Simulation summary

We ran r²SCAN on tetragonal YNi4Zn2 [#139] and found that its unscreened free-carrier plasma energy ħω_p is 4.11 eV, its lowest principal unscreened plasma frequency is 3.26 eV, its first (lowest) plasmon energy is 13.67 eV, its −ε_1/ε_2 at 633 nm is 0.27, its solar-weighted absorptance of an optically thick sample is 36 % and its visible light transmittance of a 10 nm film is 21 %.
When Y2RhAl4Ge2 [I4/mmm] is calculated with r²SCAN, the real part of the dielectric constant at a wavelength of 633 nm is 6.3 and the imaginary permittivity ε″ at 633 nm is 15.
When orthorhombic BaAu2Ga [#62] is calculated with r²SCAN, the hyperbolic bandwidth is 0.00 eV and the mean ε2 over 800–2500 nm (interband only, no Drude term) is 39.
When tetragonal CrPdAl2 [#123] is calculated with r²SCAN, the ρλ figure of merit along the worst transport axis is 39.4 ×10⁻¹⁶ Ω m².
When orthorhombic SrY4Se6 [#63] is calculated with r²SCAN+rVV10, the density of states at the Fermi level is 0.30 per eV per atom.
We ran r²SCAN+rVV10 shifted to the HSE06 gap on ZrPoO [P4/nmm] and found that its n_o(589 nm) is 4.10 and its n (E ∥ c, λ = 589 nm) is 3.54.
We ran r²SCAN+rVV10 on triclinic C11H10BF2IN2 [#2] and found that its cell volume per atom is 10.3 A^3/atom.
We ran r²SCAN on trigonal SrCaCu2Ga2 [#164] and found that its average atomic basin volume of strontium from Bader analysis is 20.4 Å³, its average atomic basin volume of calcium from Bader analysis is 13.7 Å³, its average atomic basin volume of copper from Bader analysis is 23.1 Å³ and its average atomic basin volume of gallium from Bader analysis is 25.9 Å³.
We ran r²SCAN+U on triclinic Mn2NbV3(PO4)6 [#1] and found that its m*_DOS (electrons) is 16 mₑ, its effective density of states for electrons at room temperature is 1.7e+21 cm^-3, its energy of the next same-spin conduction band above the lowest conduction band is 0.02 eV, its hole mass is 45 mₑ, its hole density-of-states effective mass is 13 mₑ and its effective valence band density of states (300 K) is 1.2e+21 cm^-3.
We ran r²SCAN on orthorhombic TlCuSc2S4 [#63] and found that its splitting of the top two valence bands is 0.03 eV.
When orthorhombic La3Pt2Ga9 [#71] is calculated with r²SCAN, the La 5d projected DOS at the Fermi level (states/eV per La atom) is 0.56, the La 4f projected DOS at the Fermi level (states/eV per La atom) is 0.071, the Pt 5d projected DOS at the Fermi level (states/eV per Pt atom) is 0.22, the Ga 4s projected DOS at the Fermi level (states/eV per Ga atom) is 0.043 and the Ga 4p projected DOS at the Fermi level (states/eV per Ga atom) is 0.20.
We ran r²SCAN on orthorhombic Sc2Pt4GaGe [#38] and found that its bare plasma frequency ω_pl is 3.42 eV, its Fermi-surface rms average of v_F is 5.07 ×10⁵ m/s, its product of resistivity and mean free path is 23.1 ×10⁻¹⁶ Ω m², its minimum plasma frequency is 2.38 eV, its largest intraband plasma frequency is 4.64 eV and its ρ_0λ along the best axis is 13.0 ×10⁻¹⁶ Ω m².